First-principles data

According to MS1, monoclinic NbAlO₄ [C2/m] has a calculated widest band gap in the vicinity of the Fermi level of 3.962 eV and a calculated energy gap between occupied and unoccupied states of 3.962 eV.
According to PBEsol, W₃IrZrHf [R3m] has an electronic DOS in a window of about ±0.4 eV centered on the Fermi energy of 0.784 states/eV per atom, an isotropic shear modulus μ (Hill approximation) of 86.98 GPa, a Hill Young's modulus EH of 233.0 GPa, an ω_max(Γ) of the simulation cell of 261.1 cm^-1, a ν_VRH of 0.339 and a longitudinal sound velocity vl (polycrystalline) of 4.731 km/s.
According to PBEsol, a neutral Ti-on-Al antisite (site 2 of 2) in Al4TiGeO10 [Amm2] (48-atom cell) has a net spin magnetic moment per cell of 1 μ_B and a maximum local spin moment of 0.365 μ_B.
According to EAM (force field), NiPd₃(0001) surface [P6₃/mmc] (4.4 Å film) has a surface energy per unit area of 1.52 J m-2.
According to PBEsol, Fr₂TeS₂ [Cmc2₁] has a lowest optical-branch frequency at the BZ center (negative for an imaginary mode) of 28.05 cm^-1.
According to HSE06, CoRu₃Sc₄ [I4/mmm] has a calculated Eg of 0.00 eV.
At the vdW-DF3-opt2 level, Pb substituting for Nb in NbS [P3m1] (1 in 18) shows an electronic DOS in a window of about ±0.4 eV centered on the Fermi energy of 0.638 states/eV per atom.
According to r²SCAN, Ag₄SiGeTe₆ [Cm] has a V/N of 30.9 A^3/atom.
At the PET-OMat-S (machine-learned potential) level, Ni₂Cu₅MnCa₄As₈ [I-42m] shows a bulk modulus B0 of 74 GPa.
At the HSE06 level, SnPbSTe [P2₁/m] shows a min. internuclear distance of 2.706 Å.
According to MS1, AgScSrSSe₂(110) surface [Cmcm] (11.5 Å film) has a calculated Eg^dir of 1.851 eV.
At the HSE06 level, Pt₅RhTa₆ [Immm] shows a calculated Eg of 0.00 eV.
According to r²SCAN, a gallium substitutional on germanium (site 1 of 3) in AgPd₃La₂Ge₄ [C222] (1 in 12) has an electronic DOS in a window of about ±0.4 eV centered on the Fermi energy of 0.457 states/eV per atom.
According to HSE06, GaZnMgY₃ [Cm] has a calculated Eg of 0.00 eV.
According to HSE06, CdGeP2 [Cm] has an electronic DOS in a window of about ±0.4 eV centered on the Fermi energy of 0.144 states/eV per atom.
At the r²SCAN+rVV10 level, a neutral In vacancy in NbV4In [F-43m] (24-atom cell) (remark: doubtful: the average over energy may be far from the value at the Fermi level itself, and can even change the other way) shows an electronic DOS in a window of about ±0.4 eV centered on the Fermi energy of 1.183 states/eV per atom.